Computed values

Compound & Space group & Case & Functional & Remark & Result \\
\hline
PdCd$_{3}$ & Pm$\bar{3}$m & platinum atom occupying a palladium lattice site (PtPd), 1 out of 8 & WC & - & D(E) averaged from about 0.4 eV below to about 0.4 eV above E$_{F}$ 0.323 states/eV per atom \\
Au$_{2}$Ag & Immm & neutral interstitial silver ($\mathrm{Ag_{i}}$), 27-atom host supercell & DFT-PBE & - & D(E) averaged from about 0.4 eV below to about 0.4 eV above E$_{F}$ 0.276 states/eV per atom \\
Nb$_{3}$Sb & P4$_{2}$/mmc & titanium atom occupying a niobium lattice site (TiNb) (site 2 of 2), doped with 4.17% titanium and biaxially strained by -1.6% in the (001) plane & DFT-PBEsol & doubtful & D(E) averaged from about 0.4 eV below to about 0.4 eV above E$_{F}$ 0.628 states/eV per atom \\
PbSi4Ge5 & Cm & neutral Ge vacancy (site 4 of 5), 30-atom cell & LAK & - & D(E) averaged from about 0.4 eV below to about 0.4 eV above E$_{F}$ 0.195 states/eV per atom \\
TiB & Pnma & - & DFT-PBEsol & - & D(E) averaged from about 0.4 eV below to about 0.4 eV above E$_{F}$ 0.531 states/eV per atom \\
WNbO$_{4}$ & P$\bar{6}$m2 & neutral niobium antisite on the tungsten site (NbW), 24-atom host supercell & PBE+D3(BJ) & doubtful & D(E) averaged from about 0.4 eV below to about 0.4 eV above E$_{F}$ 0.359 states/eV per atom \\
titanium monosilicide & Cmmm & neutral vacancy on the titanium sublattice (VTi), 32-atom simulation cell, +0.8% equibiaxial strain parallel to (010) & DFT-PBEsol & - & D(E) averaged from about 0.4 eV below to about 0.4 eV above E$_{F}$ 0.643 states/eV per atom \\
Cd$_{4}$Mg$_{2}$S$_{3}$Se$_{3}$ & P$\bar{3}$m1 & iodine atom occupying a sulfur lattice site (IS) (next to 6 Mg), 1 out of 9 & DFT-PBE & - & D(E) averaged from about 0.4 eV below to about 0.4 eV above E$_{F}$ 0.055 states/eV per atom \\
MoW2VS8 & Pmm2 & - & DFT-r2SCAN & - & D(E) averaged from about 0.4 eV below to about 0.4 eV above E$_{F}$ 0.217 states/eV per atom \\
TiVO$_{4}$ & Pc & neutral interstitial oxygen ($\mathrm{O_{i}}$), 36-atom host supercell & DFT (LDA) & - & D(E) averaged from about 0.4 eV below to about 0.4 eV above E$_{F}$ 0.364 states/eV per atom; DOS spin polarization near E$_{F}$ 76.17 %; net magnetic moment of the simulation cell (spin only) 5.997 Bohr magnetons; maximum local spin moment 0.994 Bohr magnetons \\
MnFe5 & P-3m1 & Cr substituting for Fe (next to 6 Fe and 2 Mn), 20% Cr & DFT-PBEsol & doubtful & D(E) averaged from about 0.4 eV below to about 0.4 eV above E$_{F}$ 0.941 states/eV per atom; DOS spin polarization near E$_{F}$ 5.24 %; net magnetic moment of the simulation cell (spin only) 8.506 Bohr magnetons; maximum local spin moment 2.084 Bohr magnetons \\
Hf$_{3}$WO$_{8}$ & P1 & - & DFT-PBEsol & doubtful & D(E) averaged from about 0.4 eV below to about 0.4 eV above E$_{F}$ 0.394 states/eV per atom \\
ordered Hf$_{0.75}$Ti$_{0.25}$N & Pm$\bar{3}$m & oxygen atom occupying a nitrogen lattice site (ON) (next to 4 Hf and 2 Ti), 1 out of 16 & LAK & - & D(E) averaged from about 0.4 eV below to about 0.4 eV above E$_{F}$ 0.354 states/eV per atom \\
CuSn$_{3}$O$_{4}$ & Pmm2 & - & DFT-PBE & - & D(E) averaged from about 0.4 eV below to about 0.4 eV above E$_{F}$ 0.234 states/eV per atom \\
delta-tungsten mononitride & - & - & DFT-PBE & - & D(E) averaged from about 0.4 eV below to about 0.4 eV above E$_{F}$ 0.509 states/eV per atom \\
Al$_{2}$NiAg & P2/m & - & DFT-PBE & - & D(E) averaged from about 0.4 eV below to about 0.4 eV above E$_{F}$ 0.403 states/eV per atom; formation energy referenced to the R$\bar{3}$m phases of AlAg and AlNi 72.01 meV/atom \\
V$_{6}$HgGe & Pm$\bar{3}$ & - & revPBE & doubtful & D(E) averaged from about 0.4 eV below to about 0.4 eV above E$_{F}$ 1.380 states/eV per atom \\
TaWMo$_{10}$ & I4/mmm & - & DFT-PBEsol & - & D(E) averaged from about 0.4 eV below to about 0.4 eV above E$_{F}$ 0.570 states/eV per atom; formation energy referenced to the P4/mmm phases of WMo$_{5}$ and TaMo$_{5}$ -4.154 meV/atom \\
Ga3BP3Sb & Pmm2 & N substituting for P (site 3 of 3), 1 in 12 & optB88-vdW & - & D(E) averaged from about 0.4 eV below to about 0.4 eV above E$_{F}$ 0.176 states/eV per atom \\
TiMoCoAl5 & P4/mmm & Sc substituting for Mo, 1 in 4 & DFT-PBE & doubtful & D(E) averaged from about 0.4 eV below to about 0.4 eV above E$_{F}$ 0.644 states/eV per atom; DOS spin polarization near E$_{F}$ 6.41 %; net magnetic moment of the simulation cell (spin only) 1.512 Bohr magnetons; maximum local spin moment 1.052 Bohr magnetons \\
TaW2MoN4 & Amm2 & C substituting for N (next to 2 Ta and 4 W), 12.5% C & DFT-r2SCAN & - & D(E) averaged from about 0.4 eV below to about 0.4 eV above E$_{F}$ 0.390 states/eV per atom \\
Si$_{2}$CGe & R3m & - & DFT-PBEsol & - & D(E) averaged from about 0.4 eV below to about 0.4 eV above E$_{F}$ 0.267 states/eV per atom \\
ordered Si$_{0.5}$Ge$_{0.25}$Sn$_{0.25}$ & R3m & bismuth atom occupying a tin lattice site (BiSn), 1 out of 7 & DFT-PBE & doubtful & D(E) averaged from about 0.4 eV below to about 0.4 eV above E$_{F}$ 0.180 states/eV per atom \\
lanthanum tritelluride & - & bromine atom occupying a tellurium lattice site (BrTe) (4-fold site) in a sheet, 1 out of 24 & DFT-PBEsol & - & D(E) averaged from about 0.4 eV below to about 0.4 eV above E$_{F}$ 0.664 states/eV per atom \\